First-principles data

When ZnIn2SnSb4 [I-42m, No. 121] is calculated with r²SCAN+rVV10, the elastic shear modulus is 24 GPa and the elastic modulus is 63 GPa.
When Ca3Cu8O11 [P2/m, No. 10] is calculated with r²SCAN+U+rVV10, the elastic shear modulus is 50 GPa and the elastic modulus is 131 GPa.
When K4Sr4TiNb4Tc3O24 [P-43m, No. 215] is calculated with r2SCAN, the calculated density is 5.31 g/cc and the cohesive energy Ec is 5.93 eV/atom.
When Mg2Sc2Te5 [Cm] is calculated with r²SCAN+rVV10, the cohesive energy Ec is 3.96 eV/atom.